We ran HSE06 on As substituting for Cu in L12 AuCu3 in Pm-3m (1 in 24) and found that its substitution energy is 0.6 eV. We ran MACE-MPA-0 (machine-learned potential) on Al3Sb2As in Cmcm and found that its bulk modulus is 57 GPa. When W incorporated on the Hf sublattice (W_Hf) in HfNbNiGe2 in C2/m (substituted fraction x = 1/6) is calculated with SOGGA (remark: doubtful: it includes the strain energy of another functional's geometry), the substitution energy is 2.4 eV. We ran LDA on Sn2SiGeS4Se4 in P-1 (remark: doubtful: it includes the strain energy of another functional's geometry) and found that its energy of mixing from SnGeS2Se2 and SnSiS2Se2 in the C2/m structure is -2.290 meV/atom. When Al substituting for Ni in FePtNi2 in P4/mmm (1 in 16) is calculated with PET-OMat-S (machine-learned potential), the substitution energy is -1.2 eV. When neutral antisite Mo on the Nb sublattice (Mo_Nb) in Nb2Mo3Si10 in Fmmm (supercell size: 45 atoms) is calculated with HISS, the density of states within about 0.4 eV of the Fermi level is 0.192 states/eV per atom. We ran PET-OMat-S+D3(BJ) (machine-learned potential) on Pt4Ag2SeS5 in Cm and found that its bulk modulus is 78 GPa. We ran r2SCAN+D3(BJ)-ATM on Hf incorporated on the Sc sublattice (Hf_Sc) (9-fold site) in Sc5Si2Sb in Fmmm (substituted fraction x = 1/20) and found that its density of states within about 0.4 eV of the Fermi level is 1.082 states/eV per atom. When Li2RuBr6 in P-31m is calculated with r2SCAN+D3(BJ)-ATM, the spin polarisation near the Fermi level is -100 % and the largest spin moment on one atom is 1.437 μB. We ran AK13 on a neutral vacancy on the In sublattice (V_In) (site 4 of 4) in In4GaAl3P8 in Pm (supercell size: 32 atoms) and found that its calculated widest gap near the Fermi level is 1.915 eV and its calculated gap between filled and empty levels is 0.000 eV. We ran PBEsol on Co4Ni8Cu in C2/m and found that its formation energy is 0.0 eV per atom. When UWB4 in Cmmm is calculated with MS0, the density of states within about 0.4 eV of the Fermi level is 0.749 states/eV per atom and the spin polarisation near the Fermi level is 16.60 %. We ran r2SCAN+D3(BJ) on Sn incorporated on the Sb sublattice (Sn_Sb) in ordered AlAs0.75Sb0.25 in Amm2 (substituted fraction x = 1/4) (remark: doubtful: it includes the strain energy of another functional's geometry) and found that its substitution energy is 1.4 eV. When neutral antisite Nb on the Mo sublattice (Nb_Mo) (next to 6 Se) in a sheet of NbMo4SSe9 (supercell size: 30 atoms) is calculated with r²SCAN (remark: doubtful), the work function is 5.6 eV. When CeY3Ag8In4 in Pm-3m is calculated with PET-OMat-S (machine-learned potential), the volume is 22 Å³ per atom. We ran TASK on W8Cr in I4/mmm and found that its density of states within about 0.2 eV of the Fermi level is 0.398 states/eV per atom.